Na2Li2HfO4 (P-1) / HSE06 / median of the optical transition energies: 10.54 eV
ordered Hf0.5Zr0.5STe (P2/m), two-dimensional structure, 3-layer slab / r²SCAN+rVV10 / mean nearest-neighbour distance: 2.653 Å / vertical distance between the top and bottom atoms: 16.81 Å / mean interlayer spacing ⟨d⟩: 6.523 Å
SbP5 (P21/m), (001) surface, 16.3 Å film / SG4 / N(E) within ~0.2 eV of EF: 0.080 states/eV per atom
ordered Ga0.25Al0.75P0.75As0.25 (P3m1) / r²SCAN+D4 / calculated bandgap: 1.83 eV
CuAlTe2 (P3m1) / r2SCAN / mean atomic volume: 27.6 A^3/atom
CdZnGe2O6 (C2/c), (001) surface, 10.6 Å film / r2SCAN / electron affinity χ: 4.87 eV
MgPbBr4 (P2/m), two-dimensional structure, 2-layer slab / TASK / hole conductivity effective mass (directional harmonic mean): 0.846 m_e
Hf2ZrSnSe8 (P3m1), indium substituting for tin, 1 in every 4 substituted / HSE06+D3(BJ) (remark: doubtful: it includes the strain energy of another functional's geometry) / substitution energy: 0.61 eV
(110) ordered In0.6Ga0.4Te surface (I4/mmm), 9.1-Å-thick slab / HSE12 (remark: doubtful) / N(E) within ~0.2 eV of EF: 0.320 states/eV per atom
(010) RbTlAu2I4 surface (I222), 8.5-Å-thick slab / HSE06 / electron affinity χ: 2.83 eV
V4CrCo (P4/mmm) / PBEsol (remark: without LO-TO splitting) / maximum zone-center phonon frequency (no LO-TO splitting): 326 1/cm
Ag2SiSeTe2 (Cmc21) / vdW-DF3-opt1 (remark: doubtful: it includes the strain energy of another functional's geometry) / formation energy: -0.03 eV atom⁻¹
Mg2Pd2In3 (C2/m), (100) surface, 4.6 Å film / optB88-vdW (remark: doubtful) / N(E) within ~0.2 eV of EF: 0.586 states/eV per atom
HfTaS2Se2 (Cm) / optB88-vdW / N(E) within ~0.2 eV of EF: 0.370 states/eV per atom
MgCd2Sc3Ta3 (Fmm2) / PET-OMat-S (machine-learned potential) / compression modulus: 81 GPa
B2NP (P-4m2), neutral P-on-N antisite, 64-atom cell / HSE06 / calculated widest DOS gap near the Fermi level EF: 1.885 eV / calculated HOMO-LUMO energy gap ΔEHL: 1.885 eV
(010) Ba2HgAsSb surface (P21/m), 14.1-Å-thick slab / r2SCAN / surface energy per unit area: 0.60 J m-2
Fe6Al2B (P-62m), neutral iron vacancy (14-fold site), supercell size: 27 atoms / r²SCAN+rVV10 / N(E) within ~0.4 eV of EF: 0.478 states/eV per atom / DOS spin polarization near EF: -48.23 % / net spin magnetisation per cell: 41.35 μB / maximum site-projected spin moment: 2.713 μB
ordered GeS0.125Se0.875 (Pm), iodine substituting for selenium (site 3 of 5), 1 in every 14 substituted / vdW-DF3-opt2 / substitution energy: 0.67 eV
Sn2Si5C (Pm), aluminum substituting for carbon, 1 in every 4 substituted / PBEsol / N(E) within ~0.4 eV of EF: 0.225 states/eV per atom
2H-ScCuO2 / LDA / calculated widest DOS gap near the Fermi level EF: 2.349 eV / calculated HOMO-LUMO energy gap ΔEHL: 2.349 eV [experiment: ScCuO2 (phase not stated): optical gap = 3.3 eV]
Ca9Mg9Pd16Au2Si18 (C2/m), distant pair / BEEF-vdW / N(E) within ~0.4 eV of EF: 0.416 states/eV per atom
ZrTa4 (I4/m) / HSE03 / N(E) within ~0.4 eV of EF: 1.167 states/eV per atom
C40 moly disilicide, calcium substituting for molybdenum, 1 in every 9 substituted / r²SCAN+rVV10 / calculated HOMO-LUMO energy gap ΔEHL: 0.000 eV